According to ωB97M-V//ωB97X-D3(BJ), gaseous BMe2(CH2SiMe3) (name: dimethyl(trimethylsilylmethyl)borane) has a carbon 2p content of the orbital vacated by vertical electron removal of 68 %, a silicon 3p content of the orbital vacated by vertical electron removal of 10 %, a hydrogen 1s content of the orbital vacated by vertical electron removal of 9 %, a boron 2p content of the orbital vacated by vertical electron removal of 8 % and an rms radius of the hole orbital for vertical ionization of 2.1 Å.